Simulation summary

| compound | system | theory | remark | result |
|---|---|---|---|---|
| free-standing (100) slab of polar orthorhombic (Pca21) HfO2 with 6 cation layers | polar axis c, 1×2 cell, bare, doped with 1 Ti for Hf per 51 Å² cell, dopants in the second cation layer | PBEsol on r2SCAN+rVV10 geometries | not checked against measurements | dopant solution energy (rutile TiO2 consumed, monoclinic HfO2 formed) -0.008 eV per Ti; change in vacuum-level offset upon doping (face nearer the dopants minus far face) -0.02 eV |
| amorphous InZnO_x (In/Zn = 1/1) | In atom (bonded to 5 O; 3.34 Å from the defect) at interstitial H (charge -1; as a hydroxyl; nearest metals In at 2.3 Å, In at 2.7 Å, Zn at 2.8 Å, In at 2.8 Å and Zn at 3.0 Å) | r2SCAN meta-GGA | such values missed their lab check, which had only other elements; a learned potential made the glass; it may ionize in a larger cell; metals trap two of the electrons, and in HSE06 such forms are almost never as stable as charge +1; includes a lasting rearrangement of the glass | C_Q(¹¹⁵In) 223 MHz; quadrupolar asymmetry 0.55 |
| low-density amorphous InGaZnO4 (4.75 g/cm³) | O atom (bonded to 4 Zn; 2.94 Å from the defect) at an O vacancy (charge +2; the missing O was bonded to 1 In, 1 Ga and 1 Zn; nearest metals Zn at 2.0 Å, In at 2.3 Å, Ga at 2.9 Å, Zn at 3.2 Å and Ga at 3.3 Å) | LAK on r2SCAN geometries | such values missed their lab check; a learned potential made the glass | ¹⁷O quadrupolar coupling constant C_Q 2.45 MHz |
| decomposition IrH* ⟶ Ir* + H* over Al/Ir-terminated IrAl(110) | - | RPBE//rev-vdW-DF2 | - | barrier height from the adsorbed reactant to the transition state 0.03 eV |
| gaseous SiH3(SH) | name: (sulfanyl)silane | binary-encounter-Bethe (BEB) theory on Hartree-Fock orbitals with an ωB97M-V threshold | not checked against measurements | maximum total EI cross section 8.30 Å²; electron energy E_max at peak ionization cross section 62 eV |
| wurtzite GaN | N_Ga center, charge -1, spin 1/2, about Cs symmetry, nucleus: Ga with 4 N at 1.92 to 1.99 Å, 2.75 Å from the atom with the most spin, mean of 2 alike | PBEsol on HSE06 geometries | - | ⁶⁹Ga nuclear quadrupole coupling eQV_zz/h 15.2 MHz; atomic spin population (Voronoi partitioning) 0.027 electrons |
| unimolecular decomposition CrOCl4⁻ → Cl⁻ + CrOCl3 in vacuum | - | ωB97M-V//ωB97X-D3(BJ) | not checked against measurements | 0 K dissociation energy 2.26 eV |
| the gas-phase reaction Se(NCO)2 → Se(NCO) + NCO | - | a collision-limit estimate on ωB97M(2)//PBE0-D3(BJ) | not checked against measurements | maximum possible log10 k∞ at 200 °C, k∞ in s⁻¹ -10.4; maximum possible log10 k∞ at 300 °C, k∞ in s⁻¹ -5.4; maximum possible log10 k∞ at 400 °C, k∞ in s⁻¹ -1.9 |
| free-standing (011) slab of polar orthorhombic (Pca21) ZrO2 with 8 cation layers | polar c direction, ε_∥ = +3% (biaxial), each 40 Å² cell carrying 1 extra OH⁻ on its positive surface and 1 extra H⁺ on its negative surface | one-shot HSE06 on r2SCAN+rVV10 orbitals and geometries | not checked against measurements; includes the effect of the field from its faces' net charge | excess energy per surface area (mean of both faces, relative to the equally strained crystal and free H2O at 0 K) 1.082 J/m²; energy relative to the bulk monoclinic (P21/c) phase without strain and free H2O at 0 K 463.9 meV per cation |
| free pair of neutral xenon and barium atoms | state: lowest found, energy reference: free atoms | scalar-relativistic PBE0 | not checked against measurements | E_int at R = 3.75 Å 0.140 eV; E_int at R = 4 Å 0.084 eV; E_int at R = 4.4 Å 0.030 eV |
| amorphous In-Ga-Zn oxide (In:Ga:Zn = 4:1:1) | 11 non-hydroxyl O atoms (those within 4 Å of the defect) at interstitial H (charge -1; as a hydroxyl; nearest metals Ga at 2.3 Å, In at 2.4 Å, In at 2.6 Å, Zn at 2.7 Å and In at 2.7 Å) | r2SCAN meta-GGA | not checked against measurements; a learned potential made the glass; metals trap two of the electrons, and in HSE06 such forms are almost never as stable as charge +1; without the cell's charged background, about 0.2 eV higher per unit of positive charge | average defect-induced change in the initial-state O 1s binding energy of the same atoms -0.03 eV |
| the reaction Mo(CO)3* → Mo(CO)2* + CO* on Si-terminated Mo3Si(110) | - | harmonic transition-state theory on r2SCAN+rVV10//rev-vdW-DF2 | the same calculation in rev-vdW-DF2 missed its lab check on barriers; an earlier saddle may be higher | log10 k_fwd (s⁻¹) at 200 °C 6.8; log10 k_fwd (s⁻¹) at 300 °C 7.8; log10 k_fwd (s⁻¹) at 400 °C 8.5; base-10 logarithm of the per-site reverse rate constant in s⁻¹ at 300 °C and unit coverages 10.2 |
| one adsorbed silver atom on a dimerized Si(100)-(2×1) surface whose dimer atoms each carry a single chlorine atom | - | transition-state theory on HSE06//r2SCAN+rVV10 with r2SCAN+rVV10's prefactor | the same calculation in r2SCAN+rVV10 missed its lab check on barriers; may depend on the cell and k-mesh | k_hop per path along the easiest direction (T = 25 °C) 1.9e+08 s⁻¹; k_hop per path along the easiest direction (T = 100 °C) 1.1e+09 s⁻¹; k_hop per path along the easiest direction (T = 250 °C) 7.4e+09 s⁻¹; k_hop per path along the easiest direction (T = 400 °C) 2.2e+10 s⁻¹ |
| m-HfO2(-111) with surface chlorine in both bridging (6.9 nm⁻²) and terminal (2.3 nm⁻²) positions | butanethiol adsorbed, in-plane cell area 1.31 nm² | r2SCAN+rVV10 | includes the strain of a crowded layer | shortest H–Cl distance between the molecule and the surface (H in the molecule, Cl in the surface) 2.56 Å; net Bader charge on the adsorbed molecule 0.03 e |
| atomic Cl adsorbed on N/Ti-terminated TiN(100) | - | detailed balance with unit sticking on RPBE//rev-vdW-DF2 | the same calculation in rev-vdW-DF2 missed its lab check on binding energies | desorption rate constant at 200 °C, log10(k/s⁻¹) -24.0; desorption rate constant at 300 °C, log10(k/s⁻¹) -17.4; desorption rate constant at 400 °C, log10(k/s⁻¹) -12.7 |
| an isolated pair of neutral Rb and Ir atoms | lowest electronic state found, classical scattering by the repulsive part of the potential, Rb striking Ir at rest, by laboratory energy | scalar-relativistic r2SCAN | not checked against measurements | S_n at 144 eV 303 eV Å²; S_n at 433 eV 602 eV Å²; S_n at 1445 eV 1160 eV Å²; S_n at 4334 eV 1920 eV Å² |